Calculated properties

With SevenNet-0 (machine-learned potential), we obtain for Al2NiAg (P2/m, no. 10) an energy of mixing from AlAg and AlNi in the R-3m structure of 60.37 meV/atom.